Simulation summary

Crystal & Case & Method & Remark & Result \\
\hline
SiH$_{3}$Cl adsorbed on the silicon-terminated (112) face of tetragonal MoSi$_{2}$ already covered with 19.4 molybdenum atoms per square nanometer & 1.24 nm² surface supercell & rev-vdW-DF2 & an adsorbed state may be short-lived; it may split as it lands & q$_{Bader}$(ads) -0.04 e; adsorbate-induced work function change -0.44 eV; highest harmonic wavenumber of the adsorbate 2215 cm^-1 \\
amorphous Ga-Zn-O with Ga:Zn = 2:1 & O atom (bonded to 1 Ga and 2 Zn; 3.28 Å from the defect) at an O vacancy (charge +2; the missing O was bonded to 3 Ga; nearest metals Ga at 2.2 Å, Ga at 2.2 Å, Ga at 2.8 Å, Ga at 3.3 Å and Zn at 3.4 Å) & DFT (r2SCAN) & not checked against measurements; a learned potential made the glass; includes a lasting rearrangement of the glass; without the cell's charged background, about 0.2 eV higher per unit of positive charge; with the core hole its sign may differ & initial-state O 1s core-level binding energy shift relative to the O average in the defect-free film -0.67 eV; ΔE$_{B}$(O 1s, initial state) with respect to the same site in the defect-free cell -0.07 eV \\